Within r2SCAN meta-GGA, glassy Al0.55Y0.36Si0.09O1.55 (remark: a learned potential made the glass) is found to have a ΔE_form of -3.358 eV per atom.

Within r²SCAN+rVV10, glassy La0.57Hf0.35Al0.08O1.68 (remark: a learned potential made the glass) is found to have a density of 7.022 g/cc, a Young's modulus (Y) of 97.6 GPa, a mean coordination of the cations of 6.27, a bond length (mean) of 2.318 Å and a per-atom formation energy of -3.71 eV per atom.

Within r²SCAN with HSE06's shift, glassy Hf0.46La0.38Ta0.16O1.89 (remark: a learned potential made the glass) is found to have a calculated Tauc-plot optical bandgap of 5.29 eV and a n (λ = 633 nm) of 2.085.

Within r²SCAN with HSE06's shift, glassy Si0.26As0.14Te0.48S0.12 (remark: a learned potential made the glass; this method failed a lab check: Tauc gap, between like materials) is found to have a calculated Tauc-plot optical bandgap of 1.15 eV.

Within HSE06 hybrid DFT, glassy Ge0.35As0.15Te0.11Se0.39 (remark: a learned potential made the glass) is found to have a calculated bandgap without tail states of 1.80 eV.

glassy Hf0.59Ta0.36Zr0.05O2.18 was studied in r²SCAN+rVV10 (remark: a learned potential made the glass), where its density equals 8.446 g/cc, its Young's modulus (Y) equals 112 GPa, its mean coordination of the cations equals 6.10, its bond length (mean) equals 2.057 Å and its per-atom formation energy equals -3.44 eV per atom.

glassy Nb0.81Hf0.19O2.41 was studied in r²SCAN+rVV10 (remark: a learned potential made the glass), where its mean coordination of the cations equals 5.75, its bond length (mean) equals 1.990 Å and its per-atom formation energy equals -2.99 eV per atom.

Within r2SCAN meta-GGA, glassy Ta0.38Al0.36Ti0.26O2.01 (remark: a learned potential made the glass) is found to have a total dielectric constant (electronic + ionic) of 14.3.

Within r2SCAN meta-GGA, glassy Si0.73Al0.21P0.06O1.93 (remark: a learned potential made the glass) is found to have a total dielectric constant (electronic + ionic) of 4.35.

a-(ZrO$_{2}$)$_{0.734}$(Nb$_{2}$O$_{5}$)$_{0.165}$(Al$_{2}$O$_{3}$)$_{0.101}$ was studied in r²SCAN with HSE06's shift (remark: a learned potential made the glass), where its calculated Tauc-plot optical bandgap equals 4.39 eV and its n (λ = 633 nm) equals 2.150.

melt-quenched amorphous W0.51Mo0.49 was studied in r2SCAN meta-GGA (remark: a learned potential made the glass), where its density equals 14.35 g/cc, its mean coordination number (MCN) equals 12.9, its bond length (mean) equals 2.892 Å and its per-atom formation energy equals 0.386 eV per atom.

Within r²SCAN with HSE06's shift, glassy La0.57Zr0.43O1.71 (remark: a learned potential made the glass) is found to have a calculated Tauc-plot optical bandgap of 5.17 eV and a n (λ = 633 nm) of 2.096.

Within r2SCAN meta-GGA, glassy Co0.6B0.15P0.25 (remark: a learned potential made the glass) is found to have a density of 7.240 g/cc, a mean coordination number (MCN) of 10.5, a bond length (mean) of 2.368 Å and a per-atom formation energy of -0.184 eV per atom.

amorphous Si80B11Al9 oxynitride with 41% N was studied in r²SCAN+rVV10 (remark: a learned potential made the glass), where its density equals 2.607 g/cc, its Young's modulus (Y) equals 130 GPa, its mean coordination of the cations equals 3.86, its bond length (mean) equals 1.669 Å and its per-atom formation energy equals -2.05 eV per atom.

Within r2SCAN meta-GGA, amorphous Si–Ti–O (30.7 at.% Si, 2.7 at.% Ti and 66.7 at.% O) (remark: a learned potential made the glass) is found to have a ΔE_form of -2.922 eV per atom.

glassy hafnium aluminum oxynitride (Al/(Hf+Al) = 0.17, N/(N+O) = 0.05) was studied in r2SCAN meta-GGA (remark: a learned potential made the glass), where its total dielectric constant (electronic + ionic) equals 18.3.

glassy silicon magnesium oxynitride (Mg/(Si+Mg) = 0.38, N/(N+O) = 0.55) was studied in r2SCAN meta-GGA (remark: a learned potential made the glass), where its total dielectric constant (electronic + ionic) equals 9.55.

Within r²SCAN+rVV10, glassy Zr0.57Ti0.37Ta0.06O2.03 (remark: a learned potential made the glass) is found to have a density of 5.145 g/cc, a Young's modulus (Y) of 129 GPa, a mean coordination of the cations of 6.21, a bond length (mean) of 2.069 Å and a per-atom formation energy of -3.47 eV per atom.

Within HSE06 hybrid DFT, glassy Al0.43Si0.4La0.17O1.7 (remark: a learned potential made the glass) is found to have a calculated Eg (with band tails) of 5.75 eV.

Within r²SCAN+rVV10, glassy Ga0.06Ge0.11As0.17Te0.66 (remark: a learned potential made the glass) is found to have a density of 5.381 g/cc, a Young's modulus (Y) of 20.5 GPa, a mean coordination number (MCN) of 2.63, a bond length (mean) of 2.671 Å and a per-atom formation energy of 0.0295 eV per atom.

glassy zirconium hafnium oxynitride (Hf/(Zr+Hf) = 0.29, N/(N+O) = 0.37) was studied in r2SCAN meta-GGA (remark: a learned potential made the glass), where its total dielectric constant (electronic + ionic) equals 28.1.

Within r²SCAN with HSE06's shift, glassy Ge0.2As0.08Se0.72 (remark: a learned potential made the glass) is found to have a n (λ = 1550 nm) of 2.508.

Within r2SCAN meta-GGA, glassy Si0.5B0.39Ba0.11O1.7 (remark: a learned potential made the glass) is found to have a total dielectric constant (electronic + ionic) of 5.05.

Within r²SCAN with HSE06's shift, glassy Ta0.71Al0.17Y0.12O2.21 (remark: a learned potential made the glass) is found to have a calculated Tauc-plot optical bandgap of 4.83 eV and a n (λ = 633 nm) of 1.987.

melt-quenched amorphous Fe0.55Co0.14B0.31 was studied in r2SCAN meta-GGA (remark: a learned potential made the glass), where its density equals 7.298 g/cc, its mean coordination number (MCN) equals 12.0, its bond length (mean) equals 2.392 Å and its per-atom formation energy equals -0.0307 eV per atom.

Within r²SCAN with HSE06's shift, amorphous Ga20In20Te60 (remark: a learned potential made the glass; this method failed a lab check: Tauc gap, between like materials) is found to have a calculated Tauc-plot optical bandgap of 0.828 eV.

glassy silicon tantalum yttrium oxynitride (Ta/(Si+Ta+Y) = 0.29, Y/(Si+Ta+Y) = 0.06, N/(N+O) = 0.06) was studied in r2SCAN meta-GGA (remark: a learned potential made the glass), where its ΔE_form equals -2.833 eV per atom.

glassy Hf0.57Ti0.38Ta0.05O2.02 was studied in r²SCAN with HSE06's shift (remark: a learned potential made the glass), where its calculated Tauc-plot optical bandgap equals 4.10 eV and its n (λ = 633 nm) equals 2.240.

Within r2SCAN meta-GGA, melt-quenched amorphous Zr0.74Ir0.26 (remark: a learned potential made the glass) is found to have a density of 9.332 g/cc, a mean coordination number (MCN) of 12.4, a bond length (mean) of 3.104 Å and a per-atom formation energy of -0.483 eV per atom.

glassy Ba0.38Te0.62O1.62 was studied in r2SCAN meta-GGA (remark: a learned potential made the glass), where its total dielectric constant (electronic + ionic) equals 16.4.

glassy Al0.65Pb0.25Si0.1O1.42 was studied in r²SCAN with HSE06's shift (remark: a learned potential made the glass), where its calculated Tauc-plot optical bandgap equals 4.16 eV and its n (λ = 633 nm) equals 1.839.

glassy Ge0.27Se0.66S0.07 was studied in r2SCAN meta-GGA (remark: a learned potential made the glass), where its total dielectric constant (electronic + ionic) equals 7.54.